Simulation summary

TiSiO4 (titanium orthosilicate) in Cmmm, No. 65, biaxial ε∥ = +1%, (001) plane
functional: GGA-PBE
longest O bond length in the first coordination shell: 2.047 Å
out-of-plane strain ε⊥ for the (001) orientation: -0.541 %

NiSnNb2O8 in C2/m, -0.5% biaxial strain in the (001) plane
functional: GGA-PBE
longest O bond length in the first coordination shell: 2.144 Å
out-of-plane strain ε⊥ for the (001) orientation: 0.329 %